r2SCAN+rVV10 predicts that a single Mo adatom on two layers of pseudomorphic Mo on Ru(0001) (remark: this method missed its lab check on metal adatoms; the adatom is partly embedded, or the surface buckles under it; the added element's arrangement is assumed) has an adatom binding energy relative to the free atom (negative = bound) of -4.558 eV.
HSE06 predicts that C on P's site next to interstitial H in zinc-blende InP (F-43m) (in its lowest form at each charge) has a defect relaxation volume for q = 0 of -7.1 Å^3, a strain derivative of the formation energy in charge state 0 under tensile biaxial strain in the (001) plane of 28 meV/%, a strain derivative of the defect formation energy for uniaxial stress along [110] (tensile strain positive), charge state 0, minimum over defect orientations of -3 meV/% and a highest slope of formation energy vs. tensile strain among defect orientations, uniaxial stress along [110], charge 0 of 32 meV/%.
RPBE on rescaled r2SCAN geometries gives a free-standing 3.66 nm thick (001) film of Al3Zr (I4/mmm) (D023 structure, 25 atomic layers, both faces Al-terminated and cut 2.14 Å above the next Al/Zr layer, 300 K, current along [010]) (remark: not checked against measurements) a ballistic Landauer conductance per width of 21.3 G₀/nm, a ballistic conductance per unit area of 0.446 ×10¹⁵ S/m², a bulk-normalized ballistic conductance per area of 1.04 and a conductivity relative to bulk at the same constant relaxation time of 0.962.
PBEsol on HSE06 geometries gives Ru on Si's site in 4H-SiC (P63mc) (4H polytype, charge -1, spin 1/2, on the hexagonal site of Si, about Cs symmetry, nucleus: Si with 4 C at 1.87 to 1.90 Å, 3.09 Å from the atom with the most spin, mean of 2 alike) a spin density integrated over the atom's Voronoi cell of 0.009 electrons.
r²SCAN predicts that In_{N} in tantalum(III) nitride (P-62m, #189) has an In Bader charge of -0.64 e, a magnetic moment on the In atom of 0.01 μB, a relaxation volume of 20.0 Å^3, a shortest indium-tantalum distance of 2.41 Å and a shortest indium-nitrogen distance of 2.81 Å.
LDA on r2SCAN+rVV10 geometries gives the 180° domain wall on (110) in polar orthorhombic (Pca21) Hf0.75Zr0.25O2 (a twin that exchanges a and b, by the operation (b,-a,-c), cations ordered with one Zr in each 12-atom cell) (remark: not checked against measurements; the cell's two walls differ) a γDW of 557.5 mJ/m² and a domain-wall migration barrier for a one-step shift of the whole wall, with O staying in its cation tetrahedron of 93.5 mJ/m².
r²SCAN predicts that a nearest-neighbor N_{Se}–In_{Zn} pair in zinc monoselenide (charge 0, C3v symmetry, local vibrational mode: the highest of 2, mainly a stretch of In-N) has a fraction of the mode's kinetic energy localized on the defect's N atom of 0.94, a modal KE fraction (In neighbour, 2.13 Å from defect N) of 0.04 and an angle between ⟨111⟩ and the displacement of the defect N atom of 0 °.
RPBE//r2SCAN+rVV10 predicts that the reaction SiH3(NiPr2) → SiH3* + NiPr2* (dissociative adsorption) on TiO2(101) (anatase), bare (1.16 nm² cell) (remark: r2SCAN+rVV10 missed its lab check on barriers) has an energy barrier relative to the adsorbed reactants of 1.43 eV, a TS energy relative to isolated reactants of 1.81 eV, a reverse barrier of 0.88 eV and an effective barrier (largest climb from any state to a later one along the reaction path) of 1.81 eV.
r2SCAN ΔSCF on r2SCAN+rVV10 geometries predicts that a surface O atom (bonded to H and Zr, and to Al of the adsorbate; 0.8 Å above the adsorbate-free surface's top heavy atom) beside intact adsorbed AlCl3 on hydroxylated monoclinic ZrO2(-111), with 4.5 bridging OH per nm² (coverage 0.75 per nm²) (remark: its lab check passed, but had no case like this; a bond of the surface opens) has an EB(O 1s) (adsorbate-free surface E_vac = 0, calibrated to one experimental line) of 536.81 eV, an O 1s binding energy shift relative to the substrate peak of 2.15 eV, an initial-state term of ΔEB(O 1s) relative to the substrate line of 0.67 eV and a final-state contribution to the O 1s core-level shift relative to the substrate peak of 1.48 eV.
GGA-PBEsol gives the band of the Si-O stretch of OH bonded to Si (mixed with the motion of the slab's own bonds; bend of OH bonded to Si; 2 modes per cell) at the reacting site before the step O-SiMe3* + GaMe3 → O-GaMe2* + SiMe4 (earlier: SiMe3(NMe2) binds at O-H and loses NMe2 as HNMe2) on α-cristobalite SiO2(101) slab bearing 4.9 single silanols (≡Si-OH) per square nanometer of surface (1.6 nm² cell) (remark: not checked against measurements; rough, from few k-points) an infrared intensity per cell, sum of the two in-plane polarizations of 170 km/mol.
r2SCAN+rVV10 predicts that the etch step (*N)2(*NH)SiF + HF(g) + HF(g) → (*N)(*NH)SiF2 + *NH + HF(g) (HF breaking the Si-N back bond (to *N), with a second HF as the proton's relay) on amorphous Si3N4 with 4.3 F and 4.3 NH per nm² (at the Si that starts bonded to F at 1.59, N at 1.69, N at 1.80 and N at 1.84 Å, whose 1.80 Å bond breaks, 1.16 nm² cell) (remark: not checked against measurements; its edge-sharing tetrahedra may be unusually reactive; one patch of a glass that a learned potential made; one site of one small amorphous model; the surface is metastable, as it has a lower form) has an energy of the adsorbed products relative to the separated reactants of -0.95 eV.
harmonic transition-state theory on optB88-vdW//rev-vdW-DF2 gives the reaction Ir(EtCp)(cod)* + O* → Ir(cyclo[CCH2CH2CHCHCH2CH2CH])(EtCp)* + OH* on Ir(100) (cod: 1,5-cyclooctadiene) (remark: the same calculation in rev-vdW-DF2 missed its lab check on barriers; a lower minimum lies just before the saddle) a log10 of the forward rate constant in s⁻¹ at 200 °C, per site at unit coverages of -5.7, a log10 of the forward rate constant in s⁻¹ at 300 °C, per site at unit coverages of -2.4 and a log10 of the forward rate constant in s⁻¹ at 400 °C, per site at unit coverages of -0.1.